DFT results

formula  space group  case  functional  result
tetragonal AgCuGe2Sr  I-4m2, no. 119  -  r²SCAN  density of states within about 0.2 eV of the Fermi energy 0.305 states/eV per atom
Mg3ZnIn2  P4/mmm  -  r²SCAN  density of states within about 0.2 eV of the Fermi energy 0.376 states/eV per atom; orientationally averaged unscreened plasma frequency 9.153 eV; intraband plasma frequency ω_p (E ∥ ab) 9.343 eV; Drude plasma energy ħω_p along the c axis 8.760 eV; orientation-averaged ρλ product 8.364 10⁻¹⁶ Ω m²; bulk resistivity × MFP, basal plane 8.200 10⁻¹⁶ Ω m²
ZrAg2Ga  I4/mmm  -  r²SCAN+SOC  density of states within about 0.2 eV of the Fermi energy 0.494 states/eV per atom; average Fermi velocity 4.709 10⁵ m/s
cubic AlLu  Pm-3m, no. 221  uniaxial [001] strain of -0.8%  r²SCAN+SOC  density of states within about 0.2 eV of the Fermi energy 0.366 states/eV per atom; average Fermi velocity 6.863 10⁵ m/s; strain energy 0.148 meV/atom; σ (uniaxial, tension positive) -0.266 GPa
TiRh2Al3  P4/mmm  -  HISS  density of states within about 0.2 eV of the Fermi energy 0.268 states/eV per atom
orthorhombic PbPt5  Cmmm, no. 65  -  r²SCAN+rVV10  density of states within about 0.2 eV of the Fermi energy 0.866 states/eV per atom
InGa4Bi5  I-4m2  -  r²SCAN+SOC  density of states within about 0.2 eV of the Fermi energy 0.116 states/eV per atom
orthorhombic CuInSrZn2  Imm2, no. 44  -  GGA-PBEsol  density of states within about 0.2 eV of the Fermi energy 0.538 states/eV per atom; VRH shear modulus G 21.55 GPa; E_VRH 57.70 GPa; orientationally averaged unscreened plasma frequency 6.180 eV; orientation-averaged ρλ product 10.30 10⁻¹⁶ Ω m²; polycrystalline Poisson's ratio ν (Hill average) 0.339
trigonal CaCu2ScSi2  P-3m1, no. 164  using the CaScCu2Ge2 cell parameters  r²SCAN-L  density of states within about 0.2 eV of the Fermi energy 0.404 states/eV per atom
C49 hafnium disilicide  Cmcm, no. 63  8 GPa  r²SCAN  density of states within about 0.2 eV of the Fermi energy 0.187 states/eV per atom
cubic Rh7Ti  Fm-3m, no. 225  -  WC  density of states within about 0.2 eV of the Fermi energy 0.880 states/eV per atom
cubic manganese monosilicide  Pm-3m, no. 221  -  N12-SX  density of states within about 0.2 eV of the Fermi energy 0.675 states/eV per atom; average Fermi velocity 5.941 10⁵ m/s